According to r2SCAN + Boltzmann transport with a constant mean free path, Pd3S [Cmcm] (r2SCAN structure, axes b < c < a) (remark: not checked against measurements) has a transverse orbital magnetoresistance Δρ/ρ (averaged over three axes, with field times mean free path at 100 T nm) of 3.9 %, a transverse orbital magnetoresistance Δρ/ρ (averaged over three axes, with field times mean free path at 1000 T nm) of 68 %, a longitudinal orbital magnetoresistance Δρ/ρ (averaged over three axes, with field times mean free path at 100 T nm) of 1.8 % and a longitudinal orbital magnetoresistance Δρ/ρ (averaged over three axes, with field times mean free path at 1000 T nm) of 29 %.
At the HSE06 + Boltzmann transport with a constant mean free path level, NbTe₄ [P4/mcc] (after r2SCAN structural relaxation) (remark: not checked against measurements; without dispersion, so weakly bound layers or chains may lie too far apart) shows a transverse orbital magnetoresistance Δρ/ρ (averaged over three axes, with field times mean free path at 100 T nm) of 1.4 %, a transverse orbital magnetoresistance Δρ/ρ (averaged over three axes, with field times mean free path at 1000 T nm) of 31 %, a longitudinal orbital magnetoresistance Δρ/ρ (averaged over three axes, with field times mean free path at 100 T nm) of 0.75 % and a longitudinal orbital magnetoresistance Δρ/ρ (averaged over three axes, with field times mean free path at 1000 T nm) of 22 %.
According to PBEsol + Boltzmann transport with a constant mean free path, Lu₅Si₃ [P6₃/mcm] (after r2SCAN structural relaxation) (remark: not checked against measurements) has a transverse orbital magnetoresistance Δρ/ρ (averaged over three axes, with field times mean free path at 100 T nm) of 2.1 %, a transverse orbital magnetoresistance Δρ/ρ (averaged over three axes, with field times mean free path at 1000 T nm) of 41 %, a longitudinal orbital magnetoresistance Δρ/ρ (averaged over three axes, with field times mean free path at 100 T nm) of 0.75 % and a longitudinal orbital magnetoresistance Δρ/ρ (averaged over three axes, with field times mean free path at 1000 T nm) of 13 %.
At the r2SCAN with spin–orbit coupling + Boltzmann transport with a constant mean free path level, RhSn [P213] (r2SCAN structure) (remark: not checked against measurements) shows a transverse orbital magnetoresistance Δρ/ρ (averaged over three axes, with field times mean free path at 100 T nm) of 3.1 %, a transverse orbital magnetoresistance Δρ/ρ (averaged over three axes, with field times mean free path at 1000 T nm) of 110 %, a longitudinal orbital magnetoresistance Δρ/ρ (averaged over three axes, with field times mean free path at 100 T nm) of 0.51 % and a longitudinal orbital magnetoresistance Δρ/ρ (averaged over three axes, with field times mean free path at 1000 T nm) of 7.4 %.
At the r2SCAN with spin–orbit coupling + Boltzmann transport with a constant mean free path level, PVZr [Pnma] (r²SCAN meta-GGA geometry, axes labelled c, a, b from longest to shortest) (remark: not checked against measurements) shows a transverse orbital magnetoresistance Δρ/ρ (averaged over three axes, with field times mean free path at 100 T nm) of 4.1 %, a transverse orbital magnetoresistance Δρ/ρ (averaged over three axes, with field times mean free path at 1000 T nm) of 110 %, a longitudinal orbital magnetoresistance Δρ/ρ (averaged over three axes, with field times mean free path at 100 T nm) of 1.3 % and a longitudinal orbital magnetoresistance Δρ/ρ (averaged over three axes, with field times mean free path at 1000 T nm) of 24 %.
According to PBEsol + Boltzmann transport with a constant mean free path, YAgSn [P63mc] (r2SCAN structure) (remark: not checked against measurements) has a transverse orbital magnetoresistance Δρ/ρ (averaged over three axes, with field times mean free path at 100 T nm) of 1.0 %, a transverse orbital magnetoresistance Δρ/ρ (averaged over three axes, with field times mean free path at 1000 T nm) of 72 %, a longitudinal orbital magnetoresistance Δρ/ρ (averaged over three axes, with field times mean free path at 100 T nm) of 0.16 % and a longitudinal orbital magnetoresistance Δρ/ρ (averaged over three axes, with field times mean free path at 1000 T nm) of 5.8 %.
At the r2SCAN with spin–orbit coupling + Boltzmann transport with a constant mean free path level, hexagonal MoP (after r2SCAN structural relaxation) (remark: not checked against measurements) shows a transverse orbital magnetoresistance Δρ/ρ (averaged over three axes, with field times mean free path at 100 T nm) of 0.17 %, a transverse orbital magnetoresistance Δρ/ρ (averaged over three axes, with field times mean free path at 1000 T nm) of 7.9 %, a longitudinal orbital magnetoresistance Δρ/ρ (averaged over three axes, with field times mean free path at 100 T nm) of 0.052 % and a longitudinal orbital magnetoresistance Δρ/ρ (averaged over three axes, with field times mean free path at 1000 T nm) of 3.1 %.
According to PBEsol + Boltzmann transport with a constant mean free path, BiPbPd₂ [Cmc2₁] (r²SCAN meta-GGA geometry, axes labelled c, a, b from longest to shortest) (remark: not checked against measurements) has a transverse orbital magnetoresistance Δρ/ρ (averaged over three axes, with field times mean free path at 100 T nm) of 3.6 %, a transverse orbital magnetoresistance Δρ/ρ (averaged over three axes, with field times mean free path at 1000 T nm) of 64 %, a longitudinal orbital magnetoresistance Δρ/ρ (averaged over three axes, with field times mean free path at 100 T nm) of 1.6 % and a longitudinal orbital magnetoresistance Δρ/ρ (averaged over three axes, with field times mean free path at 1000 T nm) of 25 %.